indium gallium oxide (amorphous, 1 In per 5 Ga), O atom (bonded to 2 Ga at 1.79 to 1.80 Å), defect-free, quenched sample 3; HSE06 on r2SCAN geometries (remark: such values missed their lab check; a learned potential made the glass); electric quadrupole coupling constant C_Q of the O-17 nucleus -7.20 MHz
amorphous mixed oxide of indium, gallium and zinc in the atomic proportions 1:4:1, O atom (bonded to 3 Ga at 1.81 to 2.04 Å), defect-free, quenched sample 7; HSE06 on r2SCAN geometries (remark: such values missed their lab check; a learned potential made the glass); electric quadrupole coupling constant C_Q of the O-17 nucleus -5.11 MHz